{"formula": "amorphous Zn72In28 oxide", "xc": "r²SCAN", "remark": "a learned potential made the glass", "low-frequency dielectric constant": 14.0}
{"formula": "a-Ge29As21Te42Se8 (at.%)", "xc": "r²SCAN", "remark": "a learned potential made the glass", "low-frequency dielectric constant": 19.8}
{"formula": "amorphous Si50B45Zr5 oxide", "xc": "r²SCAN", "remark": "a learned potential made the glass", "low-frequency dielectric constant": 4.01}
{"formula": "a-B45H15N40 (ρ = 2.668 g/cm³)", "xc": "r²SCAN", "remark": "a learned potential made the glass", "low-frequency dielectric constant": 8.43}
{"formula": "a-Si37S63 (at.%)", "xc": "r²SCAN", "remark": "a learned potential made the glass", "low-frequency dielectric constant": 4.89}
{"formula": "a-ZrO2–Nb2O5–Ta2O5 (74.2 mol% ZrO2, 14.5 mol% Nb2O5, 11.3 mol% Ta2O5)", "xc": "r²SCAN", "remark": "a learned potential made the glass", "low-frequency dielectric constant": 22.9}
{"formula": "amorphous H32N31B22Si15 at 1.967 g/cm³", "xc": "r²SCAN", "remark": "a learned potential made the glass", "low-frequency dielectric constant": 5.34}
{"formula": "amorphous Sb52S39Te9", "xc": "r²SCAN", "remark": "a learned potential made the glass", "low-frequency dielectric constant": 31.1}